First-principles data

Task: estimate the transition-state theory on r2SCAN+rVV10 with PBEsol's prefactor result for a single Mo adatom on Ru(0001) with Si in a quarter of its top layer (remark: not checked against measurements; the slab's magnetism may be an artefact; the added element's arrangement is assumed).
Answer: single-path hopping rate in the most favorable direction at 25 °C 630 s⁻¹, single-path hopping rate in the most favorable direction at 100 °C 58000 s⁻¹, single-path hopping rate in the most favorable direction at 250 °C 1e+07 s⁻¹ and single-path hopping rate in the most favorable direction at 400 °C 1.8e+08 s⁻¹

Q: What does transition-state theory on r2SCAN+rVV10 give for a C adatom on Ag(111) (remark: this method missed its lab check on barriers; only a scale, as the barrier is under 3 kT)?
A: The single-path hopping rate in the most favorable direction at 400 °C is 5.6e+11 s⁻¹.

Task: estimate the transition-state theory on PBEsol with r2SCAN+rVV10's prefactor result for the Ru monomer on a monolayer of Pt strained pseudomorphically to Ir(111) (remark: not checked against measurements; the added element's arrangement is assumed).
Answer: single-path hopping rate in the most favorable direction at 25 °C 2.5e+09 s⁻¹, single-path hopping rate in the most favorable direction at 100 °C 9.5e+09 s⁻¹ and single-path hopping rate in the most favorable direction at 250 °C 4.3e+10 s⁻¹

Q: What does transition-state theory on PBEsol with r2SCAN+rVV10's prefactor give for a single Ru adatom on W(110) with In in a quarter of its top layer (remark: not checked against measurements; the added element's arrangement is assumed)?
A: The single-path hopping rate in the most favorable direction at 25 °C is 1.9e-19 s⁻¹, the single-path hopping rate in the most favorable direction at 100 °C is 3.5e-13 s⁻¹, the single-path hopping rate in the most favorable direction at 250 °C is 4.7e-06 s⁻¹ and the single-path hopping rate in the most favorable direction at 400 °C is 0.042 s⁻¹.

Task: estimate the transition-state theory on r2SCAN+rVV10 with PBEsol's prefactor result for a single Rh adatom atop a coherently strained Cu monolayer on Rh(111) (remark: not checked against measurements; the slab's magnetism may be an artefact; the added element's arrangement is assumed; only a scale, as the barrier is under 3 kT).
Answer: single-path hopping rate in the most favorable direction at 25 °C 2.5e+11 s⁻¹, single-path hopping rate in the most favorable direction at 100 °C 4.2e+11 s⁻¹, single-path hopping rate in the most favorable direction at 250 °C 7.4e+11 s⁻¹ and single-path hopping rate in the most favorable direction at 400 °C 1e+12 s⁻¹

Q: What does transition-state theory on r2SCAN+rVV10 with RPBE's prefactor give for a single Cu adatom on Co(0001) under 3% of biaxial tension (remark: not checked against measurements; only a scale, as the barrier is under 3 kT)?
A: The single-path hopping rate in the most favorable direction at 25 °C is 9.7e+10 s⁻¹, the single-path hopping rate in the most favorable direction at 100 °C is 1.7e+11 s⁻¹, the single-path hopping rate in the most favorable direction at 250 °C is 3.3e+11 s⁻¹ and the single-path hopping rate in the most favorable direction at 400 °C is 4.8e+11 s⁻¹.

Task: estimate the transition-state theory on RPBE with r2SCAN+rVV10's prefactor result for a single Mo adatom on Cu(111) with Sn in a quarter of its top layer (remark: not checked against measurements; functionals disagree on its spin; the added element's arrangement is assumed).
Answer: single-path hopping rate in the most favorable direction at 25 °C 4.6e+07 s⁻¹, single-path hopping rate in the most favorable direction at 100 °C 3.8e+08 s⁻¹, single-path hopping rate in the most favorable direction at 250 °C 4.1e+09 s⁻¹ and single-path hopping rate in the most favorable direction at 400 °C 1.6e+10 s⁻¹

Q: What does transition-state theory on PBEsol with r2SCAN+rVV10's prefactor give for a Mo adatom on Au(100) (remark: the same calculation in r2SCAN+rVV10 missed its lab check on barriers; the adatom is metastable, as it's lower once it enters or rearranges the surface; functionals disagree on its spin)?
A: The single-path hopping rate in the most favorable direction at 25 °C is 1.7e-05 s⁻¹, the single-path hopping rate in the most favorable direction at 100 °C is 0.050 s⁻¹, the single-path hopping rate in the most favorable direction at 250 °C is 460 s⁻¹ and the single-path hopping rate in the most favorable direction at 400 °C is 72000 s⁻¹.

Task: estimate the transition-state theory on r2SCAN+rVV10 with rev-vdW-DF2's prefactor result for one B adatom on pristine θ-TaN(0001) with Ta termination (remark: this method missed its lab check on barriers; the program warned about an electronic state; the slab's magnetism may be an artefact).
Answer: single-path hopping rate in the most favorable direction at 25 °C 0.91 s⁻¹, single-path hopping rate in the most favorable direction at 100 °C 390 s⁻¹, single-path hopping rate in the most favorable direction at 250 °C 390000 s⁻¹ and single-path hopping rate in the most favorable direction at 400 °C 1.8e+07 s⁻¹

Q: What does transition-state theory on PBEsol with r2SCAN+rVV10's prefactor give for a single Rh adatom on graphene (remark: the same calculation in r2SCAN+rVV10 missed its lab check on barriers)?
A: The single-path hopping rate in the most favorable direction at 25 °C is 1.1e+06 s⁻¹, the single-path hopping rate in the most favorable direction at 100 °C is 1.9e+07 s⁻¹, the single-path hopping rate in the most favorable direction at 250 °C is 5e+08 s⁻¹ and the single-path hopping rate in the most favorable direction at 400 °C is 3.1e+09 s⁻¹.

Task: estimate the transition-state theory on RPBE with r2SCAN+rVV10's prefactor result for a single Mo adatom on Mo(110) with Zr in a quarter of its top layer (remark: not checked against measurements; the added element's arrangement is assumed).
Answer: single-path hopping rate in the most favorable direction at 25 °C 4e-17 s⁻¹, single-path hopping rate in the most favorable direction at 100 °C 3.1e-11 s⁻¹, single-path hopping rate in the most favorable direction at 250 °C 0.00016 s⁻¹ and single-path hopping rate in the most favorable direction at 400 °C 0.85 s⁻¹

Q: What does transition-state theory on r2SCAN+rVV10 with RPBE's prefactor give for a Ru adatom on Ni(111) (remark: this method missed its lab check on barriers; only a scale, as the barrier is under 3 kT)?
A: The single-path hopping rate in the most favorable direction at 100 °C is 1.6e+11 s⁻¹, the single-path hopping rate in the most favorable direction at 250 °C is 3.3e+11 s⁻¹ and the single-path hopping rate in the most favorable direction at 400 °C is 4.9e+11 s⁻¹.

Task: estimate the transition-state theory on PBEsol with r2SCAN+rVV10's prefactor result for a H adatom on Pt(111) (remark: the same calculation in r2SCAN+rVV10 missed its lab check on barriers).
Answer: single-path hopping rate in the most favorable direction at 25 °C 5.3e+11 s⁻¹

Q: What does transition-state theory on PBEsol with r2SCAN+rVV10's prefactor give for a Ni adatom on Al(111) (remark: the same calculation in r2SCAN+rVV10 missed its lab check on barriers)?
A: The single-path hopping rate in the most favorable direction at 25 °C is 6.2e+10 s⁻¹ and the single-path hopping rate in the most favorable direction at 100 °C is 1.3e+11 s⁻¹.

Q: What does transition-state theory on r2SCAN+rVV10 give for a single Cu adatom on Ta(110) with Mo in a quarter of its top layer (remark: not checked against measurements; the program warned about an electronic state; the added element's arrangement is assumed)?
A: The single-path hopping rate in the most favorable direction at 25 °C is 150000 s⁻¹, the single-path hopping rate in the most favorable direction at 100 °C is 3.9e+06 s⁻¹, the single-path hopping rate in the most favorable direction at 250 °C is 1.5e+08 s⁻¹ and the single-path hopping rate in the most favorable direction at 400 °C is 1.2e+09 s⁻¹.

Q: What does transition-state theory on RPBE give for a Ru adatom on Zn(0001) (remark: the same calculation in r2SCAN+rVV10 missed its lab check on barriers; the adatom is partly embedded, or the surface buckles under it; the prefactor is assumed, and may be tenfold off)?
A: The single-path hopping rate in the most favorable direction at 25 °C is 0.0020 s⁻¹, the single-path hopping rate in the most favorable direction at 100 °C is 3.2 s⁻¹, the single-path hopping rate in the most favorable direction at 250 °C is 16000 s⁻¹ and the single-path hopping rate in the most favorable direction at 400 °C is 1.9e+06 s⁻¹.

Q: What does transition-state theory on r2SCAN+rVV10 give for an isolated Cu atom on TiN(111) capped with a complete layer of O on the lattice sites of the next N layer (remark: this method missed its lab check on barriers; an idealized termination)?
A: The single-path hopping rate in the most favorable direction at 25 °C is 6.8e+09 s⁻¹, the single-path hopping rate in the most favorable direction at 100 °C is 2.2e+10 s⁻¹ and the single-path hopping rate in the most favorable direction at 250 °C is 8.1e+10 s⁻¹.

Task: estimate the transition-state theory on r2SCAN+rVV10 result for N/GaN(10-10) (single adatom, bare surface) (remark: this method missed its lab check on barriers; the adatom is metastable, as it's lower once it enters or rearranges the surface).
Answer: single-path hopping rate in the most favorable direction at 25 °C 5.2e-14 s⁻¹, single-path hopping rate in the most favorable direction at 100 °C 1.2e-08 s⁻¹, single-path hopping rate in the most favorable direction at 250 °C 0.016 s⁻¹ and single-path hopping rate in the most favorable direction at 400 °C 40 s⁻¹

Q: What does transition-state theory on r2SCAN+rVV10 with PBEsol's prefactor give for a single C adatom on Pd(111) (remark: this method missed its lab check on barriers; the slab's magnetism may be an artefact)?
A: The single-path hopping rate in the most favorable direction at 25 °C is 240 s⁻¹, the single-path hopping rate in the most favorable direction at 100 °C is 34000 s⁻¹, the single-path hopping rate in the most favorable direction at 250 °C is 1e+07 s⁻¹ and the single-path hopping rate in the most favorable direction at 400 °C is 2.3e+08 s⁻¹.

Task: estimate the transition-state theory on r2SCAN+rVV10 result for an isolated V adatom on single-layer MoS2 (remark: this method missed its lab check on barriers).
Answer: single-path hopping rate in the most favorable direction at 25 °C 45 s⁻¹, single-path hopping rate in the most favorable direction at 100 °C 8200 s⁻¹, single-path hopping rate in the most favorable direction at 250 °C 3.1e+06 s⁻¹ and single-path hopping rate in the most favorable direction at 400 °C 8.4e+07 s⁻¹

Q: What does transition-state theory on RPBE with PBEsol's prefactor give for a Co adatom on Ti(0001) (remark: the same calculation in r2SCAN+rVV10 missed its lab check on barriers; functionals disagree on its spin)?
A: The single-path hopping rate in the most favorable direction at 25 °C is 5.3e+08 s⁻¹, the single-path hopping rate in the most favorable direction at 100 °C is 3e+09 s⁻¹, the single-path hopping rate in the most favorable direction at 250 °C is 2.2e+10 s⁻¹ and the single-path hopping rate in the most favorable direction at 400 °C is 6.5e+10 s⁻¹.